{"formula": "hydroxylated monoclinic HfO2(-111), with 2.3 terminal OH, 2.3 bridging OH and 2.3 H2O per nm²", "case": "reaction O-H* + Ti(OiPr)4 → O-Ti(OiPr)3* + iPrOH (first ligand exchange), 1.31 nm² cell", "xc": "RPBE//r2SCAN+rVV10", "remark": "not checked against measurements", "pre-reaction adsorption energy, negative when bound [eV]": 1.47, "reaction energy with both reactants and products at infinite separation [eV]": 0.62, "ΔE_rxn from the separated reactants to the separated products, at the most favourable site found [eV]": 0.26, "energy of the adsorbed products relative to the separated reactants, before desorption [eV]": 1.44}
{"formula": "germanium (100)-(2×1) surface, dimer dangling bonds each saturated by one H", "case": "reaction Ge-H* + WF6 → Ge-F* + WHF5 (ligand's swap with surface hydrogen), 1.28 nm² supercell", "xc": "HSE06-D3(BJ)//r2SCAN+rVV10 with a ωB97M-V cluster correction", "remark": "not checked against measurements", "pre-reaction adsorption energy, negative when bound [eV]": -0.39, "reaction energy with both reactants and products at infinite separation [eV]": 1.16, "energy of the adsorbed products relative to the separated reactants, before desorption [eV]": 0.22, "E_des (product) [eV]": 0.94}
{"formula": "H-precovered AlN(0001)", "case": "reaction AlCH3(g) + H* → AlH(CH3)* (insertion in a surface bond) at a surface Al atom, 0.75 ML H coverage, 1.00 nm² surface cell", "xc": "ωB97M-V//r2SCAN+rVV10", "remark": "not checked against measurements", "pre-reaction adsorption energy, negative when bound [eV]": -2.95, "product energy referenced to the separated reactants [eV]": -2.68}
{"formula": "β-Si3N4(0001) with 6.0 NH2 and 6.0 NH per nm²", "case": "etch step (*N)2(*NH)Ti(NH2) + HF(g) → (*N)2(*NH)TiF + NH3(g) (HF replacing NH2; Ti in place of the reacting Si atom), 1.50 nm² cell", "xc": "HSE06-D3(BJ)//r2SCAN+rVV10", "remark": "not checked against measurements; a proton is already shared or passed in the adsorbed state", "initial-state adsorption energy Ead (negative for binding) [eV]": -1.01}